Calculated properties

formula	space group	system	functional	remark	energy of the pair relative to the two isolated defects [eV]
orthorhombic La<sub>2</sub>Nb<sub>25</sub>C<sub>27</sub>	Immm, no. 71	short dopant–dopant distance	r2SCAN meta-GGA	doubtful	-0.845
monoclinic Co<sub>3</sub>Ni<sub>2</sub>ZnSi<sub>9</sub>	C2, no. 5	pair arrangement: intermediate	GFN1-xTB (tight binding)	doubtful: it includes the strain energy of another functional's geometry	-0.057
triclinic Li<sub>2</sub>Ga<sub>22</sub>Ge<sub>3</sub>	P1, no. 1	short dopant–dopant distance	HSE06 hybrid DFT	doubtful: it includes the strain energy of another functional's geometry	-0.397
triclinic Be<sub>13</sub>AsTe<sub>12</sub>	P1, no. 1	two widely spaced dopants	DFT-LDA	doubtful: it includes the strain energy of another functional's geometry	-0.031
Sr2TaNb4CO8	Fmm2	middle pair	HSE06 hybrid DFT	doubtful: it includes the strain energy of another functional's geometry	0.335
cubic Ir<sub>4</sub>NbSn<sub>7</sub>	Fd-3m, no. 227	two widely spaced dopants	MACE-MPA-0 (machine-learned potential)	-	0.783
Mg7InCu2Ga2	I212121	far pair	r²SCAN+rVV10	doubtful: it includes the strain energy of another functional's geometry	0.113
Mg2Pb4Se5I	P3m1	far pair	HSE06 hybrid DFT	doubtful: it includes the strain energy of another functional's geometry	-0.473
Rb6In5GeAs6	P-1	middle pair	DFT (PBEsol)	doubtful	0.005
Ta5MoMn2Ga4C4	Cm	far pair	DFT (PBEsol)	doubtful: the reference from which the result counts may be unsound	-0.095
trigonal Cu<sub>2</sub>Ru<sub>10</sub>Ir<sub>15</sub>Co<sub>9</sub>	P31m, no. 157	pair arrangement: intermediate	r²SCAN+rVV10	doubtful: it includes the strain energy of another functional's geometry	0.007
In2Ga6AsSe7	P1	close pair	rVV10	doubtful: the reference from which the result counts may be unsound	-0.357
Hg13Bi2Se9Te6	P1	close pair	DFT (PBEsol)	doubtful	-0.486
Hf6NiPd5Ga6	P-6	middle pair	PET-OMat-S (machine-learned potential)	-	-0.027
Li5PbNb2O8	P2	far pair	rVV10	doubtful: it includes the strain energy of another functional's geometry	-0.494
monoclinic MoW<sub>5</sub>S<sub>3</sub>Te<sub>9</sub>	Cm, no. 8	two widely spaced dopants	PET-OMAD-S (machine-learned potential)	doubtful: it includes the strain energy of another functional's geometry	0.002